DFT results

Calculations on trigonal HfZrCSb in P-3m1, #164 with DFT (r2SCAN) yield a cell volume per atom of 18 Å^3/atom.